DFT results

FePt4 in R-3m, #166 by r2SCAN → bare intraband plasma frequency ħω_p 7.04 eV, smallest principal Drude plasma energy ħω_p 4.91 eV, LSPR quality factor −ε′/ε″ (λ = 633 nm) 0.81, solar absorptivity of the opaque material 25 %, T_lum (film thickness 10 nm) 19 %, spectral extent of optical hyperbolicity 0.00 eV
Ca2Cu3Si in Cm, #8 by r2SCAN → bare intraband plasma frequency ħω_p 2.94 eV, smallest principal Drude plasma energy ħω_p 2.21 eV, lowest plasmon energy ħω_pl 12.53 eV, LSPR quality factor −ε′/ε″ (λ = 633 nm) 0.13, solar absorptivity of the opaque material 42 %, T_lum (film thickness 10 nm) 25 %
SrZn2Al2 in I4/mmm by r2SCAN → bare intraband plasma frequency ħω_p 6.02 eV, smallest principal Drude plasma energy ħω_p 5.61 eV, lowest plasmon energy ħω_pl 12.68 eV, solar absorptivity of the opaque material 38 %, T_lum (film thickness 10 nm) 21 %, spectral extent of optical hyperbolicity 0.00 eV
calcium iridate (CaIrO3) in R-3c, #167 by r2SCAN → bare intraband plasma frequency ħω_p 2.30 eV, smallest principal Drude plasma energy ħω_p 2.07 eV, lowest plasmon energy ħω_pl 1.27 eV, transparency bandwidth above the plasmon resonance 0.51 eV, solar absorptivity of the opaque material 67 %, T_lum (film thickness 10 nm) 57 %
NdRe2 in P63/mmc, #194 by r2SCAN → bare intraband plasma frequency ħω_p 3.64 eV, lowest plasmon energy ħω_pl 15.93 eV, LSPR quality factor −ε′/ε″ (λ = 633 nm) 0.17, solar absorptivity of the opaque material 34 %, T_lum (film thickness 10 nm) 16 %, spectral extent of optical hyperbolicity 0.00 eV
Sc4NiPt3 in Pmmm by r2SCAN → bare intraband plasma frequency ħω_p 6.44 eV, smallest principal Drude plasma energy ħω_p 6.21 eV, lowest plasmon energy ħω_pl 12.61 eV, LSPR quality factor −ε′/ε″ (λ = 633 nm) 0.67, solar absorptivity of the opaque material 36 %, T_lum (film thickness 10 nm) 52 %
AuRhTa2 in P4/mmm, #123 by r2SCAN → bare intraband plasma frequency ħω_p 6.14 eV, smallest principal Drude plasma energy ħω_p 5.03 eV, lowest plasmon energy ħω_pl 13.51 eV, LSPR quality factor −ε′/ε″ (λ = 633 nm) 0.22, solar absorptivity of the opaque material 36 %, T_lum (film thickness 10 nm) 20 %
AlHfRh4Zn2 in P4/mmm, #123 by r2SCAN → bare intraband plasma frequency ħω_p 4.05 eV, smallest principal Drude plasma energy ħω_p 3.98 eV, lowest plasmon energy ħω_pl 17.54 eV, solar absorptivity of the opaque material 47 %, T_lum (film thickness 10 nm) 23 %, spectral extent of optical hyperbolicity 0.00 eV
CMn2Si2Y in P4/mmm, #123 by r2SCAN → bare intraband plasma frequency ħω_p 3.52 eV, lowest plasmon energy ħω_pl 16.79 eV, solar absorptivity of the opaque material 45 %, T_lum (film thickness 10 nm) 28 %, mean imaginary part of the interband dielectric function from 800 to 2500 nm 33
FeRu2Ta3 in Cmmm, #65 by r2SCAN → bare intraband plasma frequency ħω_p 4.29 eV, smallest principal Drude plasma energy ħω_p 3.31 eV, lowest plasmon energy ħω_pl 16.54 eV, solar absorptivity of the opaque material 42 %, T_lum (film thickness 10 nm) 19 %, spectral extent of optical hyperbolicity 0.00 eV
Hf2Zn in I4/mmm by r2SCAN → bare intraband plasma frequency ħω_p 4.30 eV, smallest principal Drude plasma energy ħω_p 3.30 eV, lowest plasmon energy ħω_pl 15.97 eV, solar absorptivity of the opaque material 47 %, T_lum (film thickness 10 nm) 20 %, spectral extent of optical hyperbolicity 0.00 eV
SrNiPtGe2 in I-4m2 by r2SCAN → bare intraband plasma frequency ħω_p 5.08 eV, smallest principal Drude plasma energy ħω_p 4.86 eV, lowest plasmon energy ħω_pl 14.13 eV, LSPR quality factor −ε′/ε″ (λ = 633 nm) 0.01, solar absorptivity of the opaque material 43 %, T_lum (film thickness 10 nm) 40 %
CuNiScZr in Amm2, #38 by r2SCAN → bare intraband plasma frequency ħω_p 3.29 eV, smallest principal Drude plasma energy ħω_p 3.00 eV, lowest plasmon energy ħω_pl 14.28 eV, LSPR quality factor −ε′/ε″ (λ = 633 nm) 0.24, solar absorptivity of the opaque material 40 %, T_lum (film thickness 10 nm) 29 %
CoTaZn in Cmcm, #63 by r2SCAN → bare intraband plasma frequency ħω_p 4.04 eV, smallest principal Drude plasma energy ħω_p 3.84 eV, lowest plasmon energy ħω_pl 16.85 eV, solar absorptivity of the opaque material 43 %, T_lum (film thickness 10 nm) 17 %, spectral extent of optical hyperbolicity 0.00 eV
AuSn in Pnma by r2SCAN → bare intraband plasma frequency ħω_p 7.81 eV, smallest principal Drude plasma energy ħω_p 7.71 eV, lowest plasmon energy ħω_pl 11.42 eV, LSPR quality factor −ε′/ε″ (λ = 633 nm) 0.79, solar absorptivity of the opaque material 20 %, T_lum (film thickness 10 nm) 15 %
AgMgZr2 in P4mm, #99 by r2SCAN → bare intraband plasma frequency ħω_p 3.99 eV, lowest plasmon energy ħω_pl 12.88 eV, LSPR quality factor −ε′/ε″ (λ = 633 nm) 0.35, solar absorptivity of the opaque material 39 %, T_lum (film thickness 10 nm) 21 %, spectral extent of optical hyperbolicity 0.00 eV